r2SCAN predicts that tetragonal BaMnNiAs2 (space group #119) has an elastic tensor component C11 of 112 GPa, an elastic tensor component C12 of 19.2 GPa, an elastic tensor component C13 of 45.3 GPa, an elastic tensor component C33 of 80.6 GPa, an elastic tensor component C44 of 33.1 GPa and an elastic tensor component C66 of 28.0 GPa.

r2SCAN+rVV10 gives rhombohedral AgTa4Te8 (space group #166) an unscreened Drude ħω_p of 2.78 eV, a lowest of the three principal unscreened plasma energies of 1.36 eV, an energy of the lowest plasmon mode of 17.87 eV, a solar absorptance of an opaque sample of 58 %, a daylight transmission at 10 nm thickness of 55 % and a width of the hyperbolic frequency range of 0.00 eV.

r2SCAN predicts that Li3CuB3O7 (space group P-1) has a ΔE_f of -2.28 eV/atom.

r2SCAN predicts that trigonal Zr3TiSb2P2 (space group #156) has a theoretical band gap of 0.00 eV.

r2SCAN+rVV10 gives Ba2InSbTe5 (space group Pnma) a mean atoms-in-molecules (AIM) charge on Ba of 1.41 e, a mean atoms-in-molecules (AIM) charge on In of 0.78 e, a mean atoms-in-molecules (AIM) charge on Sb of 0.65 e and a mean atoms-in-molecules (AIM) charge on Te of -0.85 e.

r2SCAN predicts that rhombohedral CeLu3Ru3 (space group #160) has a mean atoms-in-molecules (AIM) charge on Ce of 0.91 e, a mean atoms-in-molecules (AIM) charge on Lu of 1.36 e and a mean atoms-in-molecules (AIM) charge on Ru of -1.66 e.

r2SCAN gives Ta3Nb2Al (space group Cmmm) an absorptive part ε_2 of the interband dielectric function averaged from 800 to 2500 nm of 48.

r2SCAN predicts that monoclinic MgPtSn2 (space group #11) has a 450 nm reflectance of 61 %, a 550 nm reflectance of 61 %, a 633 nm reflectance of 61 % and a 650 nm reflectance of 61 %.